| formula | space group | theory | formation energy [eV/atom] |
|---|---|---|---|
| Na3SbSe3S | R3m | PBE | -0.7 |